First-principles data

Task: estimate the GGA-PBEsol result for Ag3RuF7 (Cm).
Answer: net moment 0.2 μB per atom

Q: What does mBEEF give for cubic spinel MgV₂O₄ (remark: not the ground state)?
A: The net moment is 0.6 μB per atom.

Task: estimate the rev-vdW-DF2 result for orthorhombic CrSiO₃ (Pmma, No. 51) (on the lattice of ZnSiO3).
Answer: net moment 0.8 μB per atom

Q: What does r²SCAN give for trigonal IrPt₄Ag₃ (P3m1, No. 156) (+1% biaxial strain in the (0001) plane) (remark: doubtful)?
A: The net moment is 0.2 μB per atom.

Task: estimate the HSE result for a sheet of VBr3 (on the lattice of VCl3).
Answer: net moment 0.5 μB per atom

Q: What does r²SCAN give for tetragonal Tl₂MoBr₅I (I4mm, No. 107)?
A: The net moment is 0.2 μB per atom.

Task: estimate the WC result for tetragonal Fe₄PtAl₅ (P4/mmm, No. 123).
Answer: net moment 0.2 μB per atom

Q: What does GGA-PBEsol give for Y2PdMn3Ga4 (P-4m2)?
A: The net moment is 0.9 μB per atom.

Q: What does HSE give for trigonal HfVSe₂Te₂ (P3m1, No. 156) (at 1.5 GPa)?
A: The net moment is 0.2 μB per atom.

Q: What does r²SCAN give for monoclinic Sc₂CoNiO₆ (P2₁/c, No. 14)?
A: The net moment is 0.1 μB per atom.

Task: estimate the HSE03 result for cubic WMn₄Al (F4̄3m, No. 216) (remark: doubtful).
Answer: net moment 2.2 μB per atom

Q: What does LDA give for hexagonal Fe₂CoNi (P6̄m2, No. 187)?
A: The net moment is 1.4 μB per atom.

Q: What does HSE give for HfMnAu6 (C2/m) (+1.2% uniaxial strain along [010])?
A: The net moment is 0.6 μB per atom.

Q: What does GGA-PBEsol give for rhombohedral LaFeO₃ (lanthanum iron oxide) (R3̄c, No. 167) (spins up-up-down-down)?
A: The net moment is 0.0 μB per atom.
In experiments on LaFeO3 (orthorhombic perovskite, Pnma), the saturation moment per atom is 0.0088 μB (single crystal, in a saturating field, weak ferromagnetic moment of canted antiferromagnet).

Task: estimate the LDA result for tetragonal NiCo₂Al₃ (I4/mmm, No. 139).
Answer: net moment 0.0 μB per atom

Task: estimate the r2SCAN+D3(BJ)-ATM result for trigonal VWS₃Se (P3m1, No. 156) (at 8 GPa).
Answer: net moment 0.1 μB per atom